DFT results

[r2SCAN] monoclinic NpCaLiO₅ in No. 15: volume = 13.9 Å³ per atom
[r2SCAN] orthorhombic Al₂Cs₂Si₃O₁₀ in No. 43: volume = 16.4 Å³ per atom
[r²SCAN+U+rVV10] rhombohedral Co₂CuCsCl₈ in No. 148: volume = 24.5 Å³ per atom
[r²SCAN+rVV10] monoclinic CeLa₂Rb₂S₆ in No. 12: volume = 32.2 Å³ per atom